First-principles data

hexagonal cobalt(II) oxide was studied in r²SCAN linear response, where its Curie-Weiss temperature by linear response equals -358 K. Experimentally, CoO (MgO type, Fm-3m) has a Curie-Weiss temperature of -330 K.